Calculated properties

- Ag₅Pd₅Sn₂ (Pmmm): PBEsol density of states N(E) averaged over approximately EF ± 0.4 eV 0.356 states/eV per atom
- Sc₅NbRu₈In₂ (P2/m): N12 density of states N(E) averaged over approximately EF ± 0.4 eV 0.789 states/eV per atom
- HfZr2TaSe8 (P2/m), +0.8% uniaxial strain along [100]: r2SCAN+D3(BJ) density of states N(E) averaged over approximately EF ± 0.4 eV 0.297 states/eV per atom, strain-induced change in total energy 0.559 meV per atom, tension-positive uniaxial stress 0.947 GPa
- PtCo₃Si₈ (Cmmm): r2SCAN density of states N(E) averaged over approximately EF ± 0.4 eV 0.256 states/eV per atom
- Zr₅As₄ (P6₃/mcm): r2SCAN density of states N(E) averaged over approximately EF ± 0.4 eV 0.525 states/eV per atom
- RuSn₂ (I4/mcm): r2SCAN+SOC density of states N(E) averaged over approximately EF ± 0.4 eV 0.632 states/eV per atom
- MoIr (Pnma): TPSS density of states N(E) averaged over approximately EF ± 0.4 eV 0.790 states/eV per atom
- Ni5Cu3In4 (P3m1), at 16 GPa: SCAN density of states N(E) averaged over approximately EF ± 0.4 eV 0.481 states/eV per atom
- Ta₈Ru₃Zn (P4/mmm): LDA density of states N(E) averaged over approximately EF ± 0.4 eV 0.764 states/eV per atom
- Mg₂Sn₅S₅Se₂ (R3m), -2.4% isotropic strain within the (101̄0) plane: PBEsol density of states N(E) averaged over approximately EF ± 0.4 eV 0.085 states/eV per atom, strain-induced change in total energy 8.226 meV per atom, average in-plane stress (tensile positive) -2.421 GPa
- Cr2TaNbC4 (R3m), R3m order with 30% unlike pairs: r2SCAN density of states N(E) averaged over approximately EF ± 0.4 eV 0.352 states/eV per atom, near-EF spin polarization 31.77 %, maximum local spin moment 2.274 μ_B, energy per atom referenced to the R3̄m-ordered phase with 40% unlike pairs 15.20 meV per atom
- TaMo3Se8 (P-6m2), -0.8% biaxial strain in the (0001) plane: rev-vdW-DF2 density of states N(E) averaged over approximately EF ± 0.4 eV 0.233 states/eV per atom, strain-induced change in total energy 1.816 meV per atom, average in-plane stress (tensile positive) -1.660 GPa
- WPO₄F (C2/c): r2SCAN density of states N(E) averaged over approximately EF ± 0.4 eV 0.676 states/eV per atom
- Au₈Ag₂InGa (C2/m), C2/m-ordered: SOGGA11 density of states N(E) averaged over approximately EF ± 0.4 eV 0.295 states/eV per atom
- MoWCoNi2Si4 (C2), C2 order with 100% unlike pairs: HSE06 density of states N(E) averaged over approximately EF ± 0.4 eV 0.309 states/eV per atom
- FePdPt₂Ni₄ (P4̄m2), 3 GPa: r2SCAN density of states N(E) averaged over approximately EF ± 0.4 eV 0.823 states/eV per atom, near-EF spin polarization -65.19 %, maximum local spin moment 3.204 μ_B
- GaP₅ (C2/c), 6 GPa: rev-vdW-DF2 density of states N(E) averaged over approximately EF ± 0.4 eV 0.260 states/eV per atom
- LaScPd2InGa (P2/m): r2SCAN-L density of states N(E) averaged over approximately EF ± 0.4 eV 0.706 states/eV per atom
- rock-salt ScBi (Fm3̄m): LDA density of states N(E) averaged over approximately EF ± 0.4 eV 0.228 states/eV per atom
- UAuSb₂ (P4/nmm): HSEsol density of states N(E) averaged over approximately EF ± 0.4 eV 0.454 states/eV per atom, maximum local spin moment 2.246 μ_B
- VS₂ (P6₃/mmc), fixed NbS₂ cell: LDA density of states N(E) averaged over approximately EF ± 0.4 eV 0.711 states/eV per atom, near-EF spin polarization 5.66 %, maximum local spin moment 0.720 μ_B
- HfB₁₂ (Fm3̄m): SCAN+rVV10 density of states N(E) averaged over approximately EF ± 0.4 eV 0.093 states/eV per atom
- Ca₃FeNb₂O₉ (P3̄m1): r2SCAN+rVV10 density of states N(E) averaged over approximately EF ± 0.4 eV 0.147 states/eV per atom, near-EF spin polarization -92.53 %, maximum local spin moment 3.783 μ_B
- NbW₃S₃Se₅ (P3m1): r2SCAN+rVV10 density of states N(E) averaged over approximately EF ± 0.4 eV 0.215 states/eV per atom
- HfMoSn2Se8 (C2/m): r2SCAN+rVV10 density of states N(E) averaged over approximately EF ± 0.4 eV 0.374 states/eV per atom, near-EF spin polarization 41.11 %, maximum local spin moment 1.708 μ_B
- MnIrCoAl (P4₂22): HSE06 density of states N(E) averaged over approximately EF ± 0.4 eV 0.377 states/eV per atom, near-EF spin polarization -19.01 %, maximum local spin moment 3.912 μ_B
- V₁₁Co (Immm), uniaxial strain ε = +1.2% along [001]: PBEsol density of states N(E) averaged over approximately EF ± 0.4 eV 1.273 states/eV per atom, strain-induced change in total energy 0.701 meV per atom, tension-positive uniaxial stress 1.144 GPa
- Ti₁₀Zn₈GaGe (I4/mmm): r2SCAN density of states N(E) averaged over approximately EF ± 0.4 eV 0.897 states/eV per atom
- Ta₆Pt₇ (R3̄m): PBEsol density of states N(E) averaged over approximately EF ± 0.4 eV 0.768 states/eV per atom, modulus of rigidity (Hill average) 84.90 GPa, Young's modulus (Voigt–Reuss–Hill average) 230.5 GPa, elastic tensor component C11 481.4 GPa, elastic tensor component C12 192.3 GPa, elastic tensor component C13 149.4 GPa
- BaCaCd₂Bi₄ (Imma): BEEF-vdW (remark: doubtful) density of states N(E) averaged over approximately EF ± 0.4 eV 0.314 states/eV per atom
- Co3Ni3Ge2Si4 (Pm), at 4 GPa: LDA (remark: doubtful: the average over energy may be far from the value at the Fermi level itself, and can even change the other way) density of states N(E) averaged over approximately EF ± 0.4 eV 0.522 states/eV per atom
- Ag₃ZrSe₄ (Pc): PBEsol density of states N(E) averaged over approximately EF ± 0.4 eV 0.399 states/eV per atom, energy relative to the ordered Fmm2 structure 3.040 meV per atom